Computed values

[r2SCAN+rVV10] GeO2 in the amorphous state, reaction Ge-O + HF → Ge-F + H-O of one molecule with one Ge-O bond, at one 1.75 Å bond picked as typical, with the attacked Ge bonded to 4 O, and the leaving O to 2 Ge at an angle of 132° to the bond, with the molecule beside it, before it reacts (remark: a learned potential made the glass): leaving-group distance d(Ge–O_lg) at the attacked Ge = 1.74 angstrom, separation between the Ge under attack and the incoming molecule's F = 4.09 angstrom, d(F_molecule–H_transferred) = 0.94 angstrom, O(leaving)–H(transferred) distance = 3.39 angstrom